First-principles data

1. TiSi$_{2}$ (titanium disilicide) [Cmcm], free-standing [001] nanowire (d = 0.45 nm), TiSi$_{3}$ per period, 4 atoms in total: r2SCAN meta-GGA (remark: partly reconstructed from the ideal cut; magnetic here, unlike the bulk, perhaps spuriously) mean relative bond-length change Δd/d$_{0}$ on relaxing the ideal bulk-truncated structure -1.9 %, max. NW cross-sectional width (nucleus to nucleus) 2.9 Å
2. Al$_{3}$Hf [I4/mmm], free-standing [001] nanowire (d = 0.44 nm), Al3Ti-type (D022), 8 atoms per axial period, composition Al$_{6}$Hf$_{2}$: r2SCAN meta-GGA (remark: partly reconstructed from the ideal cut; magnetic here, unlike the bulk, perhaps spuriously) mean relative bond-length change Δd/d$_{0}$ on relaxing the ideal bulk-truncated structure 2.7 %, max. NW cross-sectional width (nucleus to nucleus) 3.3 Å